Simulation summary

Calculations on a Bi-for-Ge substitution (Bi_Ge) in Ge₃N₄ (trigermanium tetranitride) (I-43d, No. 220) (8.33% Bi-doped) with optB88-vdW (remark: doubtful) yield a net spin magnetic moment per cell of 0.395 μB and a largest atomic spin magnetic moment of 0.059 μB. With r²SCAN+D3(BJ), we obtain for an Al-for-Sn substitution (Al_Sn) in SnSi₃C₄ (P-43m, No. 215) (1 of 8 replaced) (remark: doubtful) a net spin magnetic moment per cell of 0.007 μB and a largest atomic spin magnetic moment of 0.000 μB.